First-principles data

tetragonal Ti₆MoWFe₄ (I4/mmm) | PET-OMat-S (machine-learned potential) | formation energy per atom -0.26 eV/atom
trigonal TaRe₃S₅Te₃ (P3m1) | rev-vdW-DF2 | formation energy per atom -0.37 eV/atom